Computed values

NbFe$_3$ [Pm$\bar{3}$m], in the VFe$_3$ lattice by PBEsol+DMFT → max. long-lived d moment (PM state) 0.533 Bohr magnetons, largest instantaneous d-shell magnetic moment 1.800 Bohr magnetons, ratio of the quasiparticle effective mass to the band mass 1.770
Co2C [Pbcn], on the lattice of Co2N by PBEsol+DMFT → max. long-lived d moment (PM state) 0.238 Bohr magnetons, largest instantaneous d-shell magnetic moment 1.451 Bohr magnetons, ratio of the quasiparticle effective mass to the band mass 1.587
ordered Hf$_{0.5}$Zr$_{0.5}$IrCoCd [P$\bar{4}$m2] by PBEsol+DMFT → max. long-lived d moment (PM state) 0.268 Bohr magnetons, largest instantaneous d-shell magnetic moment 1.454 Bohr magnetons, ratio of the quasiparticle effective mass to the band mass 1.467
MnCo$_3$ [P6$_3$/mmc], in the WCo$_3$ lattice by PBEsol+DMFT → max. long-lived d moment (PM state) 2.429 Bohr magnetons, largest instantaneous d-shell magnetic moment 3.016 Bohr magnetons
Ru$_2$Mn [P$\bar{3}$m1], in the Fe$_2$Mn lattice by PBEsol+DMFT → max. long-lived d moment (PM state) 1.493 Bohr magnetons, largest instantaneous d-shell magnetic moment 2.375 Bohr magnetons, ratio of the quasiparticle effective mass to the band mass 2.573
Mn$_2$CoAuSb$_2$ [P$\bar{4}$m2] by PBEsol+DMFT → max. long-lived d moment (PM state) 3.740 Bohr magnetons, largest instantaneous d-shell magnetic moment 3.853 Bohr magnetons
Os$_4$FeGa$_5$ [P4/mmm], (110) in-plane biaxial strain of +1.6%, no out-of-plane cell relaxation by PBEsol+DMFT → max. long-lived d moment (PM state) 1.136 Bohr magnetons, largest instantaneous d-shell magnetic moment 2.018 Bohr magnetons, ratio of the quasiparticle effective mass to the band mass 1.541
ScPdAs2 [P4/nmm] by PBEsol+DMFT → max. long-lived d moment (PM state) 0.046 Bohr magnetons, largest instantaneous d-shell magnetic moment 0.751 Bohr magnetons, ratio of the quasiparticle effective mass to the band mass 1.023
SrRhNiBiSb [P4/nmm] by PBEsol+DMFT → max. long-lived d moment (PM state) 0.122 Bohr magnetons, largest instantaneous d-shell magnetic moment 1.131 Bohr magnetons, ratio of the quasiparticle effective mass to the band mass 1.173
Cs2MoBr5I [I4mm], on the lattice of Rb2MoBr5I by PBEsol+DMFT → max. long-lived d moment (PM state) 1.930 Bohr magnetons, largest instantaneous d-shell magnetic moment 2.368 Bohr magnetons, ratio of the quasiparticle effective mass to the band mass 3.305
TiCu2Ga5 [I4/mmm] by PBEsol+DMFT → max. long-lived d moment (PM state) 0.100 Bohr magnetons, largest instantaneous d-shell magnetic moment 1.655 Bohr magnetons, ratio of the quasiparticle effective mass to the band mass 1.079
CoB [Pnma] by PBEsol+DMFT → max. long-lived d moment (PM state) 0.058 Bohr magnetons, largest instantaneous d-shell magnetic moment 1.403 Bohr magnetons, ratio of the quasiparticle effective mass to the band mass 1.283
FePdSe$_4$ [R$\bar{3}$] by PBEsol+DMFT → max. long-lived d moment (PM state) 0.684 Bohr magnetons, largest instantaneous d-shell magnetic moment 1.802 Bohr magnetons, ratio of the quasiparticle effective mass to the band mass 1.483
Sc$_5$Co$_4$Pd [P4/mmm] by PBEsol+DMFT → max. long-lived d moment (PM state) 0.239 Bohr magnetons, largest instantaneous d-shell magnetic moment 1.421 Bohr magnetons, ratio of the quasiparticle effective mass to the band mass 1.351
MnCrAl6 [P4/mmm] by PBEsol+DMFT → max. long-lived d moment (PM state) 1.662 Bohr magnetons, largest instantaneous d-shell magnetic moment 2.449 Bohr magnetons
Hf$_2$NbGe$_2$ [P4/mbm] by PBEsol+DMFT → max. long-lived d moment (PM state) 0.105 Bohr magnetons, largest instantaneous d-shell magnetic moment 1.736 Bohr magnetons, ratio of the quasiparticle effective mass to the band mass 1.063
Hf$_2$Re$_3$Fe [R$\bar{3}$m], in the Hf$_2$Mn$_3$Fe lattice by PBEsol+DMFT → max. long-lived d moment (PM state) 0.739 Bohr magnetons, largest instantaneous d-shell magnetic moment 1.880 Bohr magnetons, ratio of the quasiparticle effective mass to the band mass 1.355
CrRh$_2$Ge [I4/mmm] by PBEsol+DMFT → max. long-lived d moment (PM state) 2.746 Bohr magnetons, largest instantaneous d-shell magnetic moment 3.143 Bohr magnetons
Pd$_2$Ni$_3$In$_2$ [C2/m], sheared by +4.5% between the [100] and [010] axes by PBEsol+DMFT → max. long-lived d moment (PM state) 0.319 Bohr magnetons, largest instantaneous d-shell magnetic moment 1.009 Bohr magnetons, ratio of the quasiparticle effective mass to the band mass 1.807
full-Heusler MnCo$_2$Al, (001) in-plane biaxial strain of -1.5% by PBEsol+DMFT → max. long-lived d moment (PM state) 3.132 Bohr magnetons, largest instantaneous d-shell magnetic moment 3.376 Bohr magnetons
Ni$_2$Al$_3$ [P$\bar{3}$m1], in the Rh$_2$Al$_3$ lattice by PBEsol+DMFT → max. long-lived d moment (PM state) 0.025 Bohr magnetons, largest instantaneous d-shell magnetic moment 0.968 Bohr magnetons, ratio of the quasiparticle effective mass to the band mass 1.143
Sc$_2$PdSb$_3$ [P$\bar{4}$m2], (001) in-plane biaxial strain of -0.75% by PBEsol+DMFT → max. long-lived d moment (PM state) 0.016 Bohr magnetons, largest instantaneous d-shell magnetic moment 0.691 Bohr magnetons, ratio of the quasiparticle effective mass to the band mass 1.004
Ti$_3$PbO [Pm$\bar{3}$m], in the Ti$_3$SnO lattice by PBEsol+DMFT → max. long-lived d moment (PM state) 0.531 Bohr magnetons, largest instantaneous d-shell magnetic moment 1.698 Bohr magnetons, ratio of the quasiparticle effective mass to the band mass 1.592
YCo$_2$Mg$_3$ [P6/mmm] by PBEsol+DMFT → max. long-lived d moment (PM state) 0.652 Bohr magnetons, largest instantaneous d-shell magnetic moment 1.427 Bohr magnetons, ratio of the quasiparticle effective mass to the band mass 2.390
TiP$_4$ [Cmmm] by PBEsol+DMFT → max. long-lived d moment (PM state) 0.212 Bohr magnetons, largest instantaneous d-shell magnetic moment 1.621 Bohr magnetons, ratio of the quasiparticle effective mass to the band mass 1.158
MoSe$_2$ [C2/m], under an applied pressure of 2 GPa by PBEsol+DMFT → max. long-lived d moment (PM state) 0.088 Bohr magnetons, largest instantaneous d-shell magnetic moment 1.733 Bohr magnetons, ratio of the quasiparticle effective mass to the band mass 1.054
IrRu$_7$ [Fm$\bar{3}$m] by PBEsol+DMFT → max. long-lived d moment (PM state) 0.151 Bohr magnetons, largest instantaneous d-shell magnetic moment 1.604 Bohr magnetons, ratio of the quasiparticle effective mass to the band mass 1.200
MgMnRu4Ga2 [P4/mmm], P4/mmm order with 33% unlike pairs by PBEsol+DMFT → max. long-lived d moment (PM state) 2.789 Bohr magnetons, largest instantaneous d-shell magnetic moment 3.131 Bohr magnetons
Cr$_7$Ga [I4/mmm] by PBEsol+DMFT → max. long-lived d moment (PM state) 0.297 Bohr magnetons, largest instantaneous d-shell magnetic moment 2.023 Bohr magnetons, ratio of the quasiparticle effective mass to the band mass 1.333
MoCu$_3$Co$_2$ [P$\bar{6}$m2] by PBEsol+DMFT → max. long-lived d moment (PM state) 1.156 Bohr magnetons, largest instantaneous d-shell magnetic moment 1.746 Bohr magnetons, ratio of the quasiparticle effective mass to the band mass 3.021
Ti6MoCo5 [Immm] by PBEsol+DMFT → max. long-lived d moment (PM state) 0.431 Bohr magnetons, largest instantaneous d-shell magnetic moment 1.695 Bohr magnetons, ratio of the quasiparticle effective mass to the band mass 1.575
Sr$_3$MnN$_3$ [P6$_3$/m], (0001) in-plane biaxial strain of +0.5% by PBEsol+DMFT → max. long-lived d moment (PM state) 1.739 Bohr magnetons, largest instantaneous d-shell magnetic moment 2.310 Bohr magnetons, ratio of the quasiparticle effective mass to the band mass 3.100